DFT results

Compound	Space group	Case	Method	Remark	Formation energy with Fermi level in mid gap [eV]
AcSF	P4/nmm, #129	point defect S$_\text{F}$, at the allowed chemical potentials that minimize its formation energy	r2SCAN with HSE06 band edges	further charges may be stable	1.55